Computed values

DFT (PBEsol) gives triclinic TaVS5 (tantalum vanadium sulfide) (P-1) a density of 5.089 g/cm³, a mean distance to the nearest neighbour of 2.254 Å, a lattice constant a of 5.543 Å, a lattice constant b of 6.802 Å, a lattice constant c of 7.509 Å and a mean distance from the S site to its first shell of neighbours of 2.315 Å.